Simulation summary

TaZn2 in Fd-3m by r²SCAN → occupation n_5d per Ta atom 4.6, EF-referenced center of mass of the occupied Ta 5d partial DOS -1.68 eV, occupation n_3d per Zn atom 9.9, EF-referenced center of mass of the occupied Zn 3d partial DOS -7.58 eV
ScZn3P3 (scandium zinc phosphide) in P63/mmc by r²SCAN → minimum zinc–phosphorus bond distance d_min 2.26 Å, minimum scandium–phosphorus bond distance d_min 2.73 Å
RhIr2Pt intermetallic in R3m by r²SCAN → average volume per atom 14.4 Å³/atom
Pt6AuAl in P4/mmm by r²SCAN → density of states at the Fermi level 1.01 per eV per atom
LaCu9Zn2 intermetallic in I41/amd by r²SCAN → CIELAB lightness L* 83, a* (CIELAB colour) 8, CIELAB b* 7, CIELAB chroma C* 11
Ti3NbPt12 intermetallic in P4/mmm by r²SCAN → orbital-resolved DOS at EF for Ti 3d (eV⁻¹ per Ti atom) 1.20, orbital-resolved DOS at EF for Nb 4d (eV⁻¹ per Nb atom) 1.95, orbital-resolved DOS at EF for Pt 5d (eV⁻¹ per Pt atom) 0.20
HfCuAu intermetallic in I4mm by r²SCAN → plasma frequency ωp 3.37 eV, RMS Fermi velocity 4.75 ×10⁵ m/s, product of electrical resistivity ρ and carrier mean free path λ 21.8 ×10⁻¹⁶ Ω m², lowest free-carrier plasma energy 2.86 eV, largest principal plasma frequency 3.59 eV, product of bulk resistivity and mean free path (ρ0λ) along the optimal axis 19.5 ×10⁻¹⁶ Ω m²
Ca3GaBi3 in Pnma by r2SCAN+rVV10 → EF-referenced center of mass of the occupied Bi 6p partial DOS -2.12 eV
C12H8Hg2I4N6 in P-1 by r2SCAN+rVV10 → valence-band separation Ev1 − Ev2 0.25 eV
Y6C2OS3 in C2/m by r²SCAN → ε2 at 3 eV excluding the intraband (Drude) term 4.6, ε2 at 5 eV excluding the intraband (Drude) term 5.6
BaScPd intermetallic in P4/nmm by r²SCAN → occupation n_5p per Ba atom 6.0, EF-referenced center of mass of the occupied Ba 5p partial DOS -14.56 eV, occupation n_3d per Sc atom 1.8, EF-referenced center of mass of the occupied Sc 3d partial DOS -2.06 eV, occupation n_4d per Pd atom 9.4, EF-referenced center of mass of the occupied Pd 4d partial DOS -3.69 eV
Ag3Au3Al2 intermetallic in P-62m by r²SCAN → volume-normalized absorption cross section of a small nanosphere in water (400–700 nm) 15 μm²/μm³, volume-normalized absorption cross section of a small nanosphere in water (700–1350 nm) 4.1 μm²/μm³